DFT results

With DFT-PBEsol, we obtain for TaNb₄N₅ in Amm2 ((010)-plane biaxial strain: +1.6%) a unit-cell edge length a of 2.905 Å, a cell parameter along the b axis of 2.906 Å, a c-axis lattice parameter of 25.80 Å, a density of 9.494 g cm⁻³, a mean nearest-neighbour distance of 2.228 Å and a minimum first-shell coordination distance d_min of Ta of 2.223 Å.